Simulation summary

Crystal & System & Functional & Remark & Lowest-energy removal cost among the sites examined, any ligands taken off the surface [eV] \\
\hline
OH/H-terminated Ge(100)-(2×1), one OH and one H per dimer with the OH all on one side of the row, with 1.6 OH per nm² replaced by Cl & removal of one surface atom as GeCl2(g), periodic surface cell, 1.28 nm² in area & rev-vdW-DF2//r2SCAN+rVV10 & not checked against measurements; an upper bound & 2.97 \\
restructured amorphous Si₃N₄ surface with F and NH, F-substituted at 1.7 N per nm² (3 F per N) & removal of one surface atom as SiF4(g), periodic surface cell, 1.16 nm² in area & HSE06//r2SCAN+rVV10 & not checked against measurements; a rebuilt layer, which a real surface needn't reach; an upper bound; one patch of a glass that a learned potential made & 2.56 \\